| Compound | System | Functional | Remark | Result |
|---|---|---|---|---|
| F-covered Si₀.₅Ge₀.₅(100) surface (2×1, 1 F on each dimer atom) | etch step F2(g) → F (on a further Si) + F (on the site's own Si and its neighbour Ge), with the surface's Si-Ge parted (the first reaction of F2 near the Si-Si back bond of (*Ge)(*GeF)(*Si)SiF), at a site with one Si that starts bonded to F at 1.59, Si at 2.35, Ge at 2.39 and Ge at 2.47 Å, 1.22 nm² cell | r²SCAN+rVV10 | this method missed its lab check on barriers; another bond may react more easily; one random arrangement of the alloy; the saddle may be that of another motion | activation barrier (from the adsorbed state) 0.09 eV; transition-state energy (relative to the separated reactants) -0.16 eV; reverse barrier 6.65 eV; overall barrier (largest rise from any state to a later one) 0.09 eV |
| H/Si(110) surface, H-covered everywhere but the reaction site | reaction BCl3(g) → BCl2* + Cl* (dissociative adsorption) at two bonded surface atoms (bare Si and bare Si), cell cross-section 1.25 nm² parallel to the surface | r²SCAN+rVV10 | this method missed its lab check on barriers; a barrierless path may exist | activation barrier (from the adsorbed state) 0.04 eV; transition-state energy (relative to the separated reactants) -0.32 eV; reverse barrier 2.00 eV; overall barrier (largest rise from any state to a later one) 0.04 eV |
| clean TiN(100) surface | reaction Mo(C6H6)2 → C12H11Mo* + H* (by C-H scission, with the H going to the surface's N), cell footprint 1.16 nm² | RPBE//r²SCAN+rVV10 | r2SCAN+rVV10 missed its lab check on barriers | activation barrier (from the adsorbed state) 1.34 eV |
| methylated amorphous SiO2 (a model of SiOCH), with 2.8 Si-CH3 and 1.4 OH per nm² | reaction OH* + Si(nBu)(OH)3 → C4H11O3Si* + H2O (Si(nBu)(OH)3 = butyltrihydroxysilane), 1.45 nm² cell | optB88-vdW//r²SCAN+rVV10 | r2SCAN+rVV10 missed its lab check on barriers; one patch of a glass that a learned potential made; the slab may have a lower form | activation barrier (from the adsorbed state) 1.57 eV; transition-state energy (relative to the separated reactants) 0.20 eV |
| GaN(101̄0) clean surface | reaction In (adatom) + Ga (top layer) → In (top layer) + Ga (adatom) (an adatom's exchange into the top layer), cell cross-section 1.32 nm² parallel to the surface | r²SCAN+rVV10 | not checked against measurements | activation barrier 2.00 eV; reverse barrier 1.13 eV |
| hydrogen-terminated 4H-SiC (0001) with bilayer-height steps | reaction Al(CH3)3(g) + H* → Al(CH3)2* + CH4(g) (exchange with a surface group; the two bonds swap partners) at a surface C atom at a step's edge, cell cross-section 2.62 nm² parallel to the surface | HSE06-D3(BJ)//r²SCAN+rVV10 | not checked against measurements | activation barrier (from the adsorbed state) 1.81 eV; transition-state energy (relative to the separated reactants) 1.21 eV; reverse barrier (from the adsorbed products) 2.18 eV; overall barrier (largest rise from any state to a later one, desorption included) 1.81 eV |
| amorphous Si3N4 with 4.3 NH2 and 4.3 NH per nm² | reaction C7H5O2* + H* → C6H6 + CO2* at a full inhibitor layer of benzoic acid (bound by PhCOOH + NH2* → C7H5O2* + NH3; 4.3 per nm²), 1.16 nm² cell | optB88-vdW//r²SCAN+rVV10 | r2SCAN+rVV10 missed its lab check on layers' densities and losses; its edge-sharing tetrahedra may be unusually reactive; one patch of a glass that a learned potential made; the slab has a lower form | activation barrier 3.66 eV; reaction energy (to the adsorbed products) 0.29 eV; reaction energy (to the separated products) 0.99 eV; desorption energy of the gaseous product 0.69 eV |
| bare amorphous HfO2 | etch step *HfBr + HBr(g) → *HfBr-Br + H (on 1 O) (HBr splitting its H-Br bond; once the site has reacted with 1 HBr), 1.19 nm² cell | r²SCAN+rVV10 | not checked against measurements; a barrierless path may exist; a lower path may exist; one patch of a glass that a learned potential made | activation barrier (from the adsorbed state) 0.76 eV; transition-state energy (relative to the separated reactants) 0.05 eV |
| amorphous HfF₄ | ligand transfer F* + Hhfac → hfac* + HF, which hands hfac to a top Hf atom (originally bonded to 6 F), simulation cell with a 1.39 nm² cross-section parallel to the surface | ωB97M-V//r²SCAN+rVV10 | r2SCAN+rVV10 missed its lab check on barriers; a lower path may exist; one site of one small amorphous model; the saddle may be that of another motion | activation barrier (from the adsorbed state) 1.42 eV; transition-state energy (relative to the separated reactants) -0.05 eV; reverse barrier (from the adsorbed products) 0.02 eV |
| hydroxylated monoclinic ZrO2(-111), with 2.3 terminal OH, 2.3 bridging OH and 2.3 H2O per nm² | reaction O-H* + GaMe3 → O-GaMe2* + CH4 (first ligand exchange), cell cross-section 1.33 nm² parallel to the surface | RPBE//r²SCAN+rVV10 | r2SCAN+rVV10 missed its lab check on barriers; other bonds change too | activation barrier (from the adsorbed state) 0.50 eV; overall barrier (largest rise from any state to a later one, desorption included) 0.77 eV |
| H-covered Ge(110) | reaction SiH2Cl2(g) + H* → SiHCl2* + H2(g) (exchange with a surface group; the two bonds swap partners) at a surface Ge atom, 1.36 nm² cell | ωB97M-V//r²SCAN+rVV10 with a CCSD(T) cluster correction | not checked against measurements | activation barrier (from the adsorbed state) 2.52 eV; transition-state energy (relative to the separated reactants) 2.25 eV; reverse barrier (from the adsorbed products) 2.66 eV; overall barrier (largest rise from any state to a later one, desorption included) 2.52 eV |
| fluorinated α-Al₂O₃(0001) with 15.3×10¹⁴ F/cm² | ligand transfer F* + Ga(CH3)3 → CH3* + GaF(CH3)2, which hands CH3 to a top Al atom (originally bonded to 3 O and 3 F), simulation cell with a 1.37 nm² cross-section parallel to the surface | ωB97M-V//r²SCAN+rVV10 | r2SCAN+rVV10 missed its lab check on barriers | activation barrier (from the adsorbed state) 1.62 eV; transition-state energy (relative to the separated reactants) 1.20 eV |
| Co(0001) with its terrace covered by 4.8 F per nm² | etch step *CoF + *F → CoF2(g) (the Co is an adatom, and takes F from the terrace), simulation cell with a 0.84 nm² cross-section parallel to the surface | rev-vdW-DF2//r²SCAN+rVV10 | not checked against measurements | activation barrier (from the start of the path) 0.28 eV; reverse barrier (from the adsorbed products) 0.41 eV |
| hydrogen-covered silicon (001)-2×1 surface with a single subsurface phosphorus atom immediately under the reacting site | reaction GeH4(g) + H* → GeH3* + H2(g) (exchange with a surface group; the molecule's Ge atom gives one of its own H atoms to the leaving group, and takes the surface's) at a surface Si atom, cell cross-section 2.36 nm² parallel to the surface | rev-vdW-DF2//r²SCAN+rVV10 | not checked against measurements; the saddle covers only part of the step | activation barrier (from the adsorbed state) 1.94 eV; transition-state energy (relative to the separated reactants) 1.74 eV; overall barrier (largest rise from any state to a later one, desorption included) 1.94 eV |
| amorphous SiN:H network in which H makes up 20% of the atoms (Si₄₄N₆₂H₂₆ cell) | reaction Si-N + H2O → Si-OH + H-N of one molecule with one Si-N bond, bond with min. ETS among those tested | r²SCAN on r²SCAN+rVV10 geometries | barely checked against measurements; the glass is a bond-switching model; probably about 0.2 eV too low, to judge by coupled cluster on molecules | activation barrier (from the molecule's lowest state beside the bond) 0.64 eV |
| amorphous SiBCN with 8% H (modelled as Si28B24N54C8H10) | reaction B-C + HF → B-F + H-C of one molecule with one B-C bond, at the bond with the lowest transition state found | rev-vdW-DF2 on r²SCAN+rVV10 geometries | barely checked against measurements; the glass is a bond-switching model; this glass's gap and easiest reactions may be those of defects; probably about 0.2 eV too low, to judge by coupled cluster on molecules; the molecule may have easier ways to react | activation barrier (from the molecule's lowest state beside the bond) 0.91 eV |